Simulation summary

| crystal | symmetry | case | functional | remark | net spin moment of the cell [μB] | largest spin moment on one atom [μB] |
|---|---|---|---|---|---|---|
| monoclinic magnesium metagermanate | Cm, no. 8 | Ga_Ge (6-fold site), x_Ga = 16.7% | BLYP+D3(BJ) | doubtful: the moment doesn't fit the electron count, so bands are partly filled on this k-mesh | 0.658 | 0.320 |
| trigonal PbSn2SSe2 | P3m1, no. 156 | Bi_Sn (next to 3 S and 3 Se), x_Bi = 25% | LDA | doubtful | 0.000 | 0.000 |
| hexagonal La2O3 | P-3m1 | Sr substituting for La, 1 in 12 | SCAN | - | 1 | 0.088 |
| Hf2GeSiO8 | I-4m2 | N substituting for O (next to 1 Si), 12.5% N | r²SCAN | - | 1 | 0.572 |
| BN | P-6m2 | S substituting for N (site 2 of 2), 1 in 18 | mBJ | - | 1 | 0.093 |
| trigonal Mg2ZnO3 | P-3m1, no. 164 | N_O (next to 6 Mg), 1 in every 27 substituted | r²SCAN | - | 1 | 0.618 |
| monoclinic Mg2GeSiN4 | Pc, no. 7 | Ga_Si, 1 in every 4 substituted | GGA-PBEsol | - | 0.929 | 0.127 |
| monoclinic InGaAl2N4 | Cm, no. 8 | neutral Ga_i, supercell size: 32 atoms | GGA-PBE | doubtful: the moment doesn't fit the electron count, so bands are partly filled on this k-mesh | 0.889 | 0.125 |
| trigonal GaAlAs2 | P3m1, no. 156 | neutral V_As (next to 1 Al and 3 Ga), 32-atom supercell at +2.4% (0001) epitaxial strain | PBEsol+D3 | doubtful | 0.326 | 0.072 |
| trigonal Ga3AlN4 | P3m1, no. 156 | neutral V_Ga (site 3 of 3), supercell size: 32 atoms | LDA | doubtful: the moment doesn't fit the electron count, so bands are partly filled on this k-mesh | 1.438 | 0.337 |
| tetragonal GeSi5N8 | I-4, no. 82 | neutral V_N (next to 3 Si), supercell size: 28 atoms | LDA | doubtful | 0.481 | 0.182 |
| trigonal MgCdSSe | P3m1, no. 156 | Cu_Mg, 1 in every 9 substituted | PBEsol+D3(BJ) | - | 0.992 | 0.309 |
| tetragonal Ba2ZrSnO6 | P4/mmm, no. 123 | neutral V_O (next to 2 Zr), supercell size: 30 atoms | LAK | doubtful | 0.220 | 0.016 |
| rhombohedral Mg3Al2O6 | R3m, no. 160 | neutral V_Mg (site 2 of 3), supercell size: 44 atoms | revPBE+D3(BJ) | - | 2.001 | 0.460 |
| 3R-copper indium oxide | - | Hg_In, 1 in every 7 substituted | PBE+D3 | doubtful: a missing or small moment may come from starting with too little spin, or none | 0.000 | 0.000 |
| tetragonal TlSbO2 | P4mm, no. 99 | Ge_Sb, -2.25% biaxial strain in the (001) plane (indexed on the ordered cell), 1 in 8 | LDA | doubtful | 0.072 | 0.010 |